Within DFT-HSE06, AgHgSI (space group Pmma) is found to have an E_form of -0.35 eV atom⁻¹. Within DFT-r2SCAN, CaIrInGa₂Al (space group Pmma) is found to have an atomic volume of 19.4 Å³ per atom.